Calculated properties

compound  symmetry  case  method  remark  result
the gas-phase oxidative addition NbHCp2 + NH3 → NbH2(NH2)Cp2  -  -  transition-state theory with Eckart tunneling on PW6B95-D3(BJ)//ωB97X-D3(BJ)  the same calculation in ωB97M-V missed its lab check on rates; needs a change of spin, so may be far slower; another path, which needs no crossing of spins, may set the rate; may be far slower at low pressure  common logarithm of the limiting high-pressure second-order rate constant in cm³/(molecule·s) at 100 °C via the singlet pathway -20.5; common logarithm of the limiting high-pressure second-order rate constant in cm³/(molecule·s) at 200 °C via the singlet pathway -19.2; common logarithm of the limiting high-pressure second-order rate constant in cm³/(molecule·s) at 300 °C via the singlet pathway -18.3; common logarithm of the limiting high-pressure second-order rate constant in cm³/(molecule·s) at 400 °C via the singlet pathway -17.6
thermal ALD of Rh on Rh(100) from [RhCl(PF3)2]2, then O2, then H2  -  doses: 10 Pa for 2 s then 100 Pa for 10 s then 100 Pa for 10 s, with 5 s purges  a mean-field microkinetic model on rev-vdW-DF2 (worse than guessing on published processes)  this model missed its lab check; saturation is unsure, as dense layers rebuild the surface; by-products leave only because the model's crowding weakens their binding; self-limited growth  net Rh loading per cycle at T = 100 °C 7.3 atoms/nm²; net Rh loading per cycle at T = 300 °C 7.2 atoms/nm²; net Rh loading per cycle at T = 400 °C 8.6 atoms/nm²
aqueous reaction of H3PO4 plus H3O⁺ with BF2-OSi(OH)3 (a cluster representing borosilicate glass) that breaks the B-O bond  -  3 extra explicit H2O, [preassociated etchant] = 1 M, associative mechanism  ωB97M-V/SMD//B3LYP-D4  this method missed its lab check  electronic energy of the product complex relative to the isolated reactants -93.7 kJ mol⁻¹
a shorted capacitor of wurtzite Zn0.67Mg0.33O (0001) between Ti-ended TiB2(0001) electrodes  -  8 cation planes thick, ordered alloy with zigzag chains of the rarer cation, AlB2-type TiB2 strained to fit the film, single domain  r2SCAN+rVV10  not checked against measurements; the electrode is strained by up to 7.3%; an interface reacted; carriers spilled into the film in r2SCAN+rVV10, so barriers and fields reflect a pinned band edge, not the interface  P_⊥ (E = 0, mid-film structure, vs. layered hexagonal) 87.3 μC/cm2; electric displacement at the centre of the film 90.8 μC/cm2
Mo3Si  Pm-3n  Ar trapped at a vacancy of Mo, Ar next to 10 Mo and 4 Si  r²SCAN  -  nearest Ar–Mo separation 2.39 angstrom; nearest Ar–Si separation 2.82 angstrom; d(Ar–V_Mo) with the vacancy at the nearest ideal Mo site 0.00 angstrom
hydroxylated monoclinic ZrO2(-111), with 4.5 bridging OH per nm²  -  surface O atom (bonded to 3 Zr, and to Hf of the adsorbate; 1.0 Å below the adsorbate-free surface's top heavy atom; one of 2 alike) beside the adsorbed product of the step O-H* + O-Hf(NEtMe)3* → (O)2Hf(NEtMe)2* + HNEtMe (earlier: Hf(NEtMe)4 binds at O-H and loses NEtMe as HNEtMe), coverage 0.75 per nm²  r2SCAN ΔSCF on r2SCAN+rVV10 geometries  its lab check passed, but had no case like this; the product may have lower forms  O 1s binding energy (referenced to the vacuum level of the adsorbate-free surface, calibrated to one measured line) 534.26 eV; O 1s binding energy shift relative to the substrate peak -0.40 eV; O 1s core-level shift excluding final-state screening, relative to the same line of the substrate -0.28 eV; final-state term of ΔE_B(O 1s) relative to the substrate peak -0.12 eV
SiMe3(NHSiMe3) adsorbed on bare GaN(10-10)  -  undissociated, 0.55 molecules/nm²  r2SCAN+rVV10  at best metastable, as a reacted form is lower in r2SCAN+rVV10  Bader net charge on the adsorbed molecule or its fragments 0.12 e; shift in the local vacuum level above the surface upon adsorption -0.96 eV
monoclinic HfO2  -  Ta_{Hf}–N_{O} pair, charge-state-specific ground-state geometry  HSE  not checked against measurements  lowest principal value of the force dipole tensor at defect charge q = 0 (positive when it dilates the crystal) -5.6 eV; intermediate eigenvalue of the elastic dipole tensor in charge state 0 (positive for lattice expansion) -3.2 eV; elastic dipole tensor, max. principal value (q = 0, > 0 for expansion) -2.0 eV
Sn-doped BP (F-43m, 6.7×10²⁰ cm⁻³, 1.56% of B sites substituted)  -  neutral dopants on a regular lattice, r2SCAN cell of the dopant-free crystal, SOC off  TASK on r2SCAN geometries  not checked against measurements  ratio of free-electron concentration to dopant concentration 1
CuAl2  I4/mcm  randomly placed Ni atoms on Cu sites, concentration 74% on the copper sublattice, 24.8 per 100 sites overall  GGA-PBEsol  -  typical Cu–Cu nearest-neighbor distance 3.56 angstrom; typical distance d(Cu–Ni) to the closest Ni atom 2.37 angstrom; typical distance d(Cu–Al) to the closest Al atom 2.52 angstrom; typical Ni–Ni nearest-neighbor distance 2.41 angstrom; typical distance d(Ni–Al) to the closest Al atom 2.47 angstrom; typical Al–Al nearest-neighbor distance 2.74 angstrom
C  Fd-3m  cleavage through a sheet of interstitial Li in the (111) plane, Li areal density 4.56 nm⁻², i.e. 1 per 4 in-plane primitive cells, uncharged cell, interlayer spacing 1.54 Å at the cut  PBEsol on rescaled r2SCAN geometries  not checked against measurements; may be of another magnetic state; may depend on the slab's thickness; less certain, as the guest may lift the face's reconstruction  relaxed ΔW_sep per Li atom (bulk-to-surface E_seg, negative if embrittling) -7.83 eV; relative change in relaxed W_sep vs. the pure crystal -74.5 %; relaxed work of separation W_sep (both surfaces combined) 1.963 J/m^2
TiSi  Pnma  dissolved Bi, chemical potentials bounded by the elemental phases or spontaneous vacancy formation, competing compounds not considered  optB86b-vdW on r2SCAN geometries  the same calculation in r2SCAN missed its lab check; this route is in doubt  equilibrium activation energy for diffusion by the Si vacancy mechanism, relative to its most stable site (Ti-rich limit) 3.66 eV; Si-rich equilibrium activation enthalpy of diffusion via V_Si, with its most stable site as the zero of energy 5.20 eV
amorphous In-Ga-Zn oxide (In:Ga:Zn = 2:1:1)  -  Ga atom (bonded to 4 O; to 5 O without the defect; 2.50 Å from the defect) at an O vacancy (charge +2; the missing O was bonded to 2 In and 1 Ga; nearest metals In at 2.0 Å, In at 2.3 Å, Ga at 2.5 Å, In at 3.1 Å and In at 3.4 Å)  r²SCAN  not checked against measurements; a learned potential made the glass; includes a lasting rearrangement of the glass; without the cell's charged background, about 0.2 eV higher per unit of positive charge; with the core hole its sign may differ  initial-state Ga 1s core-level binding energy shift relative to the Ga average in the defect-free film 0.79 eV; initial-state contribution to the Ga 1s binding energy shift, referenced to the same atom with no defect present 0.36 eV
reaction AlH3(N(CH3)3)* → AlH3* + N(CH3)3* on Al/Co-terminated CoAl(110) precovered with 14.3 Al per nm²  -  A = 0.91 nm²  harmonic transition-state theory on rev-vdW-DF2  this method missed its lab check on clean surfaces' barriers; may be too fast, as any rise to the separated fragments isn't counted  lg(k_fwd/s⁻¹) at 200 °C 6.9; lg(k_fwd/s⁻¹) at 300 °C 8.1; lg(k_fwd/s⁻¹) at 400 °C 9.1; log10 of the reactive uptake coefficient per gas-surface collision at T = 300 °C 0.0
amorphous GeO2  -  reaction Ge-O + CH3OH → Ge-OCH3 + H-O of one molecule with one Ge-O bond, at one 1.77 Å bond picked for a low product, with the attacked Ge bonded to 4 O, and the leaving O to 2 Ge at an angle of 111° to the bond  r2SCAN on r2SCAN+rVV10 geometries  not checked against measurements; a learned potential made the glass; other bonds change too  energy of the molecular precursor state relative to the gas-phase molecule plus the empty glass -0.71 eV
Si0.5Ge0.5(100) with Si–OH and Ge–H on every dimer, alternating sides along the dimer row  -  reacted SF6 (split into F4S (with no bond to the surface) and 2 × F (on Si)), adsorbed at a surface density of 0.82 × 10¹⁴ per cm²  r2SCAN on r2SCAN+rVV10 geometries  one random arrangement of the alloy; other products may be lower  adsorbate-induced vacuum level shift relative to the adsorbate-free surface 0.54 eV